With DFT-r2SCAN, we obtain for ordered Ga$_{0.5}$Al$_{0.5}$As in P1 (P1 order) a relative energy E$_{rel}$ (reference: Cm ordering) of -0.021 meV/atom.
With DFT-r2SCAN, we obtain for ordered PtSe$_{0.5}$Te$_{1.5}$ in P-1 (remark: doubtful: it includes the strain energy of another functional's geometry) a relative energy E$_{rel}$ (reference: Cm ordering) of 0.001 meV/atom.
Calculations on ordered Cd$_{0.25}$Zn$_{0.75}$O in P1 (P1 order with 42% unlike pairs) with SevenNet-0+D3(BJ) (machine-learned potential) yield a relative energy E$_{rel}$ (reference: Cm ordering) of 0.000 meV/atom.
With PET-OMat-S (machine-learned potential), we obtain for ordered Sn$_{0.125}$Ge$_{0.125}$Si$_{0.75}$ in P1 (P1 order with 56% unlike pairs) a relative energy E$_{rel}$ (reference: Cm ordering) of 1.461 meV/atom.
Calculations on ordered Sn$_{0.5}$Si$_{0.5}$C$_{4}$ in P1 (P1 order with 60% unlike pairs) with DFT-PBE (remark: doubtful: it includes the strain energy of another functional's geometry) yield a relative energy E$_{rel}$ (reference: Cm ordering) of 25.15 meV/atom.
Calculations on ordered In$_{0.25}$Ga$_{0.5}$Al$_{0.25}$Sb in P1 (P1 order with 60% unlike pairs) with PET-OMat-S (machine-learned potential) yield a relative energy E$_{rel}$ (reference: Cm ordering) of -0.130 meV/atom.
With DFT-r2SCAN, we obtain for Sc$_{2}$Nb$_{2}$AuAg in P1 (P1 order) (remark: doubtful: it includes the strain energy of another functional's geometry) a relative energy E$_{rel}$ (reference: Cm ordering) of -4.101 meV/atom.
Calculations on ordered CdS$_{0.5}$Se$_{0.5}$ in Pmn2$_{1}$ with WC (remark: doubtful: it includes the strain energy of another functional's geometry) yield a relative energy E$_{rel}$ (reference: Cm ordering) of -0.949 meV/atom.
With Stillinger-Weber (force field), we obtain for ordered HgS$_{0.5}$Se$_{0.5}$ in Cm a relative energy E$_{rel}$ (reference: Cm ordering) of 1.449 meV/atom.
With rigid-ion Morse (force field), we obtain for Mg$_{4}$Zn$_{3}$O$_{7}$ in C2/m (C2/m order with 48% unlike pairs) a relative energy E$_{rel}$ (reference: Cm ordering) of -0.154 meV/atom.
Calculations on ordered WSe$_{1.5}$S$_{0.5}$ in R3m with DFT (LDA) (remark: doubtful: it includes the strain energy of another functional's geometry) yield a relative energy E$_{rel}$ (reference: Cm ordering) of 0.117 meV/atom.
With DFT-HSE06, we obtain for GeSiN2O in Cc (remark: doubtful: it includes the strain energy of another functional's geometry) a relative energy E$_{rel}$ (reference: Cm ordering) of 6.464 meV/atom.
With RPBE, we obtain for HfTaC$_{2}$ in C2/m (P4/mmm order) (remark: doubtful: it includes the strain energy of another functional's geometry) a relative energy E$_{rel}$ (reference: Cm ordering) of 13.65 meV/atom.
With DFT-PBEsol, we obtain for In$_{5}$NP$_{3}$As in Cc (Cc order with 42% unlike pairs) (remark: doubtful: it includes the strain energy of another functional's geometry) a relative energy E$_{rel}$ (reference: Cm ordering) of -1.292 meV/atom.
Calculations on ordered NbAs$_{0.75}$P$_{0.25}$ in P1 (P1 order with 50% unlike pairs) with DFT-PBEsol yield a relative energy E$_{rel}$ (reference: Cm ordering) of 5.174 meV/atom.
Calculations on Y2GeSiO7 in C2/m (C2/m order with 0% unlike pairs) with DFT-PBE (remark: doubtful: it includes the strain energy of another functional's geometry) yield a relative energy E$_{rel}$ (reference: Cm ordering) of 0.575 meV/atom.